Calculated properties

With DFT (LDA), we obtain for a sheet of Ca2SCl2 (space group R-3m) (1 layer) a calculated energy gap of 3.59 eV. With hybrid DFT (HSE06), we obtain for trigonal MgZn2P2 (11-20) (space group P-3m1, #164) (9.8 Å thin film) an average nearest-neighbor distance of 2.451 Å, a vertical distance between the film's topmost and bottommost nuclei of 8.168 Å and a minimum atomic pair distance r_min of 2.389 Å. With DFT (r2SCAN), we obtain for a Pt_Pd^0 center in trigonal Pt3Pd3GeSi2 (space group P3, #143) (cell size N_atoms = 27) an average outward displacement of the defect's nearest neighbors of -0.010 Å and a maximum displacement of a host atom from its unrelaxed position of 0.111 Å. Calculations on the (001) surface of AuAg (space group Pmma) (20.0 Å film) with hybrid DFT (HSE06) (remark: doubtful) yield a vacuum work function of 4.81 eV. Calculations on a Na_Ba center in orthorhombic BaMgTe2O7 (space group Ama2, #40) (1-in-4 replacement) with PET-OMat-S (machine-learned potential) yield a substitution energy of 4.68 eV. With hybrid DFT (HSE06), we obtain for orthorhombic Ag2GeSTe2 (010) (space group Cmc21, #36) (3.6 Å thin film) an E_vac − E_CBM of 3.48 eV. With vdW-DF3-opt2, we obtain for trigonal TaWMo2C4 (11-20) (space group P3m1, #156) (7.3 Å thin film) a DOS near EF (about ±0.2 eV) of 0.580 states/eV per atom. Calculations on a slab cut parallel to the (100) plane of Sc5SiSe4 (film thickness ~9 Å, {310}-oriented with respect to the parent cubic axes) with DFT (r2SCAN) yield a vacuum work function of 3.07 eV. With hybrid DFT (HSE06), we obtain for tetragonal Ni4AgAl5 (110) (space group P4/mmm, #123) (8.1 Å thin film) a DOS near EF (about ±0.2 eV) of 0.332 states/eV per atom. With hybrid DFT (HSE06), we obtain for a Pb_Bi center in tetragonal LaBi2O4I (space group P4/mmm, #123) (1-in-8 replacement) (remark: doubtful: the moment doesn't fit the electron count, so bands are partly filled on this k-mesh) a calculated largest energy gap near the Fermi level of 2.077 eV, a calculated energy separation between the highest filled and lowest empty states of 0.000 eV, a total spin magnetic moment of the cell of 0.750 μB and a largest local magnetic moment (spin contribution) of 0.124 μB. With PET-OMat-S (machine-learned potential), we obtain for tetragonal Ta3NbW4 (space group I4mm, #107) a formation energy of -0.06 eV atom⁻¹. With hybrid DFT (HSE06), we obtain for cubic TaNbMoMn (110) (space group F-43m, #216) (11.0 Å thin film) a calculated energy gap of 0.00 eV. With DFT (r2SCAN), we obtain for a Va_Ge^0 center in trigonal TaGe2 (space group P3112, #151) (cell size N_atoms = 27) a DOS near EF (about ±0.4 eV) of 0.313 states/eV per atom. With MACE-MPA-0 (machine-learned potential), we obtain for SrCaCo4GaB3 (space group C2) an isotropic shear modulus μ (Hill approximation) of 40.63 GPa, a polycrystalline Young's modulus (Hill) of 108.7 GPa, a maximum zone-centre vibrational frequency of the computational cell of 568.4 cm⁻¹, a Hill-averaged Poisson ratio of 0.338, an isotropic aggregate VP of 5.522 km s⁻¹ and a vt (polycrystal) of 2.730 km s⁻¹. With DFT-PBEsol, we obtain for a Zr_La center in rhombohedral La2FeSnO6 (space group R-3, #148) (1-in-6 replacement) (remark: not the ground state; doubtful: the cell isn't fully relaxed) a substitution energy of 0.67 eV. Calculations on orthorhombic CsUAuSe3 (110) (space group Cmcm, #63) (12.0 Å thin film) with DFT (r2SCAN) yield an E_vac − E_CBM of 4.05 eV. Calculations on a Va_N^0 center in tetragonal HfZrN2O (space group I4mm, #107) (25-atom cell, chemical potentials of the pure elements) with r²SCAN+rVV10 yield a defect formation enthalpy ΔHf of 4.49 eV. With HSE03+SOC, we obtain for the (110) surface of Sc2HfIn (space group P4/mmm) (4.6 Å film) a calculated energy gap of 0.00 eV. Calculations on monoclinic La5P4Sb (100) (space group C2/m, #12) (6.2 Å thin film) with DFT (r2SCAN) yield a DOS near EF (about ±0.2 eV) of 0.403 states/eV per atom. With r²SCAN+D3(BJ)-ATM, we obtain for tetragonal Ti3InAl2 (space group P4/mmm, #123) a formation energy of -0.39 eV atom⁻¹. With hybrid DFT (HSE06), we obtain for a neutral Se vacancy (6-fold site) in Cs2ZrSe3 (space group Cmcm) (24-atom cell) a calculated largest energy gap near the Fermi level of 2.081 eV and a calculated energy separation between the highest filled and lowest empty states of 0.841 eV. Calculations on monoclinic HfV3O8 (space group Cm, #8) with DFT (r2SCAN) yield a DOS near EF (about ±0.4 eV) of 0.234 states/eV per atom, a spin polarisation of the electronic states near the Fermi level of 99.88 % and a largest local magnetic moment (spin contribution) of 1.104 μB. Calculations on a neutral Si interstitial in Ge3Si4C3 (space group Cm) (30-atom cell) with DFT-PBEsol yield a DOS near EF (about ±0.4 eV) of 0.134 states/eV per atom. With HSE12, we obtain for the (110) surface of Cr8Ru (space group I4/mmm) (12.1 Å film) a DOS near EF (about ±0.2 eV) of 0.578 states/eV per atom.